Calculated properties

GeNi$_3$ (space group #59), (001) slab, 8.6 Å film by HSE06 -> calculated band-gap energy 0.00 eV
La$_3$Mg$_3$PdPt$_2$ (space group #189), (10$\bar{1}$0) slab, 19.8 Å film by PBEsol -> electronic density of states near the Fermi level (within about 0.2 eV) 0.812 states/eV per atom
NiPd$_3$ (space group #139) by HSE03 -> calculated band-gap energy 0.00 eV
Heusler Co$_2$MnSi (space group #225) by HSEsol -> net spin magnetization integrated over the cell 40.43 μ_B, highest spin moment of any atom 3.439 μ_B [experiment: ordered moment = 3.6 μB (L21, for Mn)]
Sc3HfC2Sb2 (space group P3m1), (11-20) surface, 8.4 Å film by PBEsol -> calculated band-gap energy 0.00 eV
Au$_2$BaMg$_5$ (space group #71) by PBEsol -> E$_{form}$ -0.44 eV atom⁻¹
InSn3 (space group I4/mmm), (100) surface, 7.0 Å film by HISS -> work function φ 4.09 eV
Pt$_2$ScSi$_2$ (space group #129), (100) slab, 11.6 Å film by r²SCAN -> electronic density of states near the Fermi level (within about 0.2 eV) 0.458 states/eV per atom
CoIr$_2$V (space group #123), neutral Ir on the vanadium site, 32-atom cell by HISS -> electronic density of states near the Fermi level (within about 0.4 eV) 0.457 states/eV per atom
IrSi$_7$Y$_4$ (space group #187), middle pair by HSE06 (remark: doubtful: it includes the strain energy of another functional's geometry) -> E$_{int}$ of the pair (< 0 for attraction) 0.988 eV
BaAgBi (space group P-6m2), (11-20) surface, 9.7 Å film by r²SCAN -> calculated lowest direct band-gap energy E$_{dir}$ 0.209 eV
CsCNSe (space group Pnma), (010) surface, 15.9 Å film by r²SCAN -> CBM depth below vacuum 1.06 eV
C$_2$N$_2$Ti$_3$V (space group #123), substitutional Sn impurity at the vanadium site, 1 in 4 by optB88-vdW (remark: doubtful: it includes the strain energy of another functional's geometry) -> substitution energy E$_{sub}$ 6.26 eV
Os2B3 (space group P63/mmc), Mo substituting for Os, 1 in 16 by r²SCAN+SOC (remark: doubtful: it includes the strain energy of another functional's geometry) -> substitution energy E$_{sub}$ -0.88 eV
Co$_4$In$_5$Ni (space group #123), (110) slab, 4.4 Å film by PBEsol -> work function φ 4.30 eV
double perovskite Ba$_2$MgMoO$_6$, substitutional Sb impurity at the Mg site, 1 in 4 by r²SCAN (remark: doubtful) -> substitution energy E$_{sub}$ 5.88 eV